At the r²SCAN level, Nb2BaKO6 (space group P4/mmm) shows a bulk elastic modulus of 191 GPa.